{"formula": "InCrO2", "sg": "R-3m", "case": "(11-20) surface, 6.0 Å film", "xc": "HSE06 hybrid DFT", "largest spin moment on one atom [μB]": 2.622}